Simulation summary

Al2O6PbSr in #123 by GGA-PBEsol => ρ_calc 6.882 g/cm^3, average nearest-neighbor distance 2.036 angstrom, lattice constant a 3.781 angstrom, c lattice constant 7.505 angstrom, average nearest-neighbor distance at the 12-coordinate Pb site 2.639 angstrom
Ge2Si2Ti3Zr in #47 by GGA-PBE => ρ_calc 5.546 g/cm^3, average nearest-neighbor distance 2.654 angstrom, lattice constant a 3.749 angstrom, b 4.561 angstrom, c lattice constant 7.638 angstrom, average nearest-neighbor distance at the 12-coordinate Zr site 2.896 angstrom
B2FePt in #26 by GGA-PBEsol => ρ_calc 12.45 g/cm^3, average nearest-neighbor distance 1.983 angstrom, lattice constant a 3.182 angstrom, b 4.110 angstrom, c lattice constant 5.561 angstrom, average nearest-neighbor distance at the 7-coordinate Pt site 2.265 angstrom
AgNO3 in #167 by GGA-PBEsol => ρ_calc 4.439 g/cm^3, average nearest-neighbor distance 1.496 angstrom, lattice constant a 5.091 angstrom, c lattice constant 16.98 angstrom, average nearest-neighbor distance at the 6-coordinate Ag site 2.407 angstrom [experiment: a = 5.203, c = 17.045 Å (calcite type (NaNO3 structure), hexagonal cell, 437 K); AgNO3 (Pbca): density 4.352 g/cm³ (292 K)]
RbOs2O6 in Fd-3m, +3% biaxial strain in the (001) plane by GGA-PBEsol => ρ_calc 6.961 g/cm^3, average nearest-neighbor distance 2.045 angstrom, minimum first-shell distance around Rb 3.067 angstrom, largest Rb–ligand distance in the first coordination shell 3.263 angstrom, out-of-plane strain ε⊥ for the (001) orientation -2.367 %
spinel AlCo2O4 by GGA-PBEsol => ρ_calc 5.119 g/cm^3, average nearest-neighbor distance 1.853 angstrom, lattice constant a 8.153 angstrom, average nearest-neighbor distance at the 6-coordinate Co site 2.028 angstrom
Al3N4Ti in #215 by DFT-LDA => ρ_calc 3.620 g/cm^3, average nearest-neighbor distance 1.896 angstrom, lattice constant a 4.393 angstrom, average nearest-neighbor distance at the 4-coordinate Ti site 1.943 angstrom
GeSi7Ta2V2 in #44 by r²SCAN => ρ_calc 7.317 g/cm^3, average nearest-neighbor distance 2.624 angstrom, lattice constant a 4.555 angstrom, b 4.558 angstrom, c lattice constant 16.03 angstrom, average nearest-neighbor distance at the 10-coordinate V site 2.643 angstrom
MoO5W in #38 by GGA-PBEsol => ρ_calc 6.519 g/cm^3, average nearest-neighbor distance 1.897 angstrom, lattice constant a 3.786 angstrom, b 3.728 angstrom, average nearest-neighbor distance at the 5-coordinate W site 1.906 angstrom
C3Hf2Si3Sn2 in #160 by rev-vdW-DF2 => ρ_calc 7.180 g/cm^3, average nearest-neighbor distance 2.131 angstrom, lattice constant a 3.206 angstrom, c lattice constant 55.72 angstrom, mean first-shell distance ⟨R⟩ for the Hf site 2.784 angstrom
ordered Ta0.5Nb0.5N in #25, Pmm2 atomic arrangement with 33% mixed pairs by GGA-PBE => ρ_calc 11.46 g/cm^3, average nearest-neighbor distance 2.229 angstrom, lattice constant a 2.891 angstrom, b 2.956 angstrom, c lattice constant 15.36 angstrom
NbO10P2Ta in #6 by GGA-PBE => ρ_calc 4.320 g/cm^3, average nearest-neighbor distance 1.656 angstrom, lattice constant a 4.650 angstrom, b 3.808 angstrom, c lattice constant 10.80 angstrom, lattice angle β of the conventional cell 95.01 °